Simulation summary

When Cu2ZnO4 (space group I4_1/a, no. 88) (+1.2% biaxial strain in the (001) plane) is calculated with PET-MAD-S 1.6 (machine-learned potential), the strain energy Es is 2.453 meV/atom and the direction-averaged in-plane stress σip (positive for tension) is 3.307 GPa.

We ran M06-SX on CaBeP2Te3Se3 (space group P1) and found that its calculated electronic band gap is 1.9 eV.

When Y2FePt3Si4 (space group P-4m2, no. 115) is calculated with hybrid DFT (HSE06), the density of states N(E) averaged over approximately EF ± 0.2 eV is 0.288 states/eV per atom, the isotropic shear modulus μ (Hill approximation) is 75.45 GPa, the Young's modulus (Voigt–Reuss–Hill average) is 197.0 GPa, the elastic constant C11 is 267.6 GPa, the elastic constant C12 is 100.8 GPa and the elastic constant C13 is 133.2 GPa.

We ran rev-vdW-DF2 on Ta3MoSe8 (space group Imm2, no. 44) (-0.5% uniaxial strain along [100]) and found that its V/N is 22 Å^3/atom.

When HfTiP (space group P-62m) (+1% uniaxial strain along [11-20]) is calculated with DFT (PBEsol), the density of states N(E) averaged over approximately EF ± 0.2 eV is 0.893 states/eV per atom, the strain energy Es is 1.143 meV/atom and the applied uniaxial stress (σ > 0 for tension) is 2.328 GPa.

When Sc4Ir2Mg (space group R-3m, no. 166) is calculated with N12, the heat of formation is -0.5 eV/atom.

We ran MACE-MPA-0 (machine-learned potential) on La2AlSi2 (space group Immm) (remark: without LO-TO splitting) and found that its ω_max(Γ) is 281 cm⁻¹.

We ran r2SCAN+D3(BJ) on WO2 (space group C2/c, no. 15) and found that its mass density is 10.75 g/cm3, its mean nearest-neighbour (NN) spacing is 1.992 Å, its a-axis lattice constant is 5.622 Å, its b-axis lattice constant is 5.685 Å, its lattice parameter c is 4.712 Å and its ∠(a, c) of the conventional cell is 117.7 degrees. As measured, WO2 (δ, P21/c) has a density of 10.82 g/cm³ (theoretical (X-ray) density).

We ran HSE06+D3(BJ) on BiSb3P4S4 (space group P1) and found that its calculated direct band gap is 1.560 eV.

When monoclinic Y2O3 (space group C2/m, no. 12) is calculated with DFT (r2SCAN), the orientationally averaged effective hole mass (harmonic average) is 1.357 mₑ.

We ran DFT (PBEsol) on RuPdSb (space group F-43m, no. 216) and found that its elastic constant C44 is 55.43 GPa, its Poisson's ratio (Voigt–Reuss–Hill average) is 0.355, its longitudinal wave speed cL in a polycrystal is 4.883 km/s, its vt (polycrystal) is 2.317 km/s and its ΘD (elastic) is 295.2 K.

When C5H11NO2 (space group P2_1/c, no. 14) is calculated with rVV10 (remark: without LO-TO splitting), the ω_max(Γ) is 3439 cm⁻¹.